Simulation summary

Formula  Space group  System  Functional  Remark  Result
InGaZnO4 in a low-density amorphous state at 5.24 g/cm³  -  O atom (bonded to 3 In at 2.09 to 2.14 Å), pristine, quenched model 5  HSE06 on r2SCAN geometries  such values missed their lab check; a learned potential made the glass  quadrupole coupling C_Q of ¹⁷O 6.63 MHz
isolated slab with 8 metal-atom layers built from bulk non-polar Pbcn ZrO2 in the (010) orientation  -  bare slab, Miller indices for a 5.0 × 5.6 × 5.2 Å cell  r2SCAN+rVV10  this method missed its lab check; the Pbcn crystal isn't quite a minimum; the film left that phase as it relaxed, and what it became depends on the search  change from the bulk in the spacing between cation layers 1 and 2 (counted from the surface, mean of both faces) -5.2 %; change from the bulk in the spacing between cation layers 2 and 3 (counted from the surface, mean of both faces) -5.6 %; change from the bulk in the spacing between cation layers 3 and 4 (counted from the surface, mean of both faces) -6.0 %; change from the bulk in the spacing between cation layers 4 and 5 (counted from the surface, mean of both faces) -6.1 %
In2O3 (amorphous)  -  O atom (bonded to 4 In; 3.95 Å from the defect) at interstitial H (charge -1; as H on metal; nearest metals In at 1.9 Å, In at 2.0 Å, In at 2.8 Å, In at 2.8 Å and In at 3.3 Å)  LAK on r2SCAN geometries  such values missed their lab check; a learned potential made the glass; usually not the lowest form at this charge  quadrupole coupling C_Q of ¹⁷O 5.18 MHz
gaseous IrHF  -  name: fluorohydridoiridium  ωB97M-V//ωB97X-D3(BJ)  a ground state's spin is unsure  electronic energy of the quartet relative to the doublet 0.12 eV
a-Al2O3 (7.2 OH/nm²)  -  bis(ethylcyclopentadienyl)ruthenium adsorbed, lateral cell area: 1.11 nm²  r2SCAN+rVV10  not checked against measurements; includes a surface proton's move; one patch of a glass that a learned potential made; the slab has a lower form  molecular adsorption energy (negative if bound) -1.15 eV
single N atom adsorbed on the bcc W(110) surface in each periodic cell  -  lateral cell area of 114 Å²  r2SCAN meta-GGA  not checked against measurements  fraction of reflected electrons that keep their in-plane wavevector 0.70; fraction of electrons reflected into another band 0.20
F2 on the (0001) face of β-Si3N4 with surface densities of 6.0 nm⁻² F and 6.0 nm⁻² NH  -  coverage 0.67 per nm², reacted: split into F (on N) and F (on Si), 1 F-F bond opened  ωB97M-V//r2SCAN+rVV10  not checked against measurements; other products may be lower  reactive adsorption energy from the gas (negative if exothermic) -2.31 eV
nickel disilicide (NiSi2)  Fm-3m  randomly distributed substitutional C on Si sites, mean over directions with stationary atoms, defect-to-lattice-site ratio 12.1:100, or 18% of the silicon positions  r2SCAN + Kubo-Greenwood on PBEsol geometries  not checked against measurements; the lattice partly rebuilt itself on relaxing; a cell changed shape, which a film might not allow; not fully relaxed  residual resistivity 202 μΩ cm; residual resistivity per defect concentration 17 μΩ cm per % of sites
clean (100) surface of TiN  -  reaction Mo(PhEt)2 → C16H19Mo* + H* (by C-H scission, on the surface's metal atoms; Mo(PhEt)2 = bis(ethylbenzene)molybdenum) at a full inhibitor layer of pyridine (bound by pyridine → C5H4N* + ½ H2; 4.5 per nm²), lateral cell area: 1.78 nm²  optB88-vdW//r2SCAN+rVV10  not checked against measurements; its electronic state is in doubt; other bonds change too; the inhibitors move aside, over an unknown barrier  activation barrier (from the adsorbed state) 2.67 eV
gallium(III) phosphide (GaP)  F-43m  C replacing P at the coherent twin interface with (111) twin plane, rotation twin, charge state -1, relative to the same bulk site on the lower-energy side of the polar boundary  HSE06 on r2SCAN geometries (VASP)  not checked against measurements; uncertain by about 0.005 eV from the potential step across the fault  site energy (1.2 Å from the fault's middle towards the cation face, in hexagonal stacking) 0.033 eV; site energy (2.0 Å from the fault's middle towards the anion face, in cubic stacking) 0.017 eV; site energy (5.1 Å from the fault's middle towards the anion face, in cubic stacking) 0.001 eV
Ni(111)-adsorbed BHOCH(CH2N(CH3)2)(CH3)  -  -  rev-vdW-DF2  -  shortest bond from adsorbate B to surface Ni 1.99 Å; shortest bond from adsorbate H to surface Ni 1.57 Å; shortest bond from adsorbate N to surface Ni 2.19 Å; B-H bond length within the adsorbate 1.39 Å; B-O bond length within the adsorbate 1.38 Å; O-C bond length within the adsorbate 1.44 Å
hydroxylated (-111) surface of monoclinic HfO2 with 2.3 terminal and 2.3 bridging OH groups per nm²  -  C atom (bonded to H, N and C; one of 2 alike) of intact adsorbed pyridine, adsorption density 0.76 nm⁻²  r2SCAN on r2SCAN+rVV10 geometries  -  Bader charge of C (ground state) 0.48 e; Bader charge of C (with the core hole, counting its charge) -0.72 e; adsorbate's gain of Bader electrons with the core hole (which overstates the charge transfer) 0.12